Calculated properties

- TiCu3LiSe4 (P-43m, no. 215): DFT (PBEsol) static dielectric constant 9.2
- AcCsSe2 (P63/mmc, no. 194), -0.8% biaxial strain in the (11-20) plane: r2SCAN meta-GGA static dielectric constant 10.6
- lanthanum diselenide (Immm, no. 71), +0.75% biaxial strain in the (010) plane: DFT (PBEsol) (remark: doubtful) static dielectric constant 16.0
- delafossite copper gallium oxide, at 2.5 GPa: r2SCAN meta-GGA static dielectric constant 9.7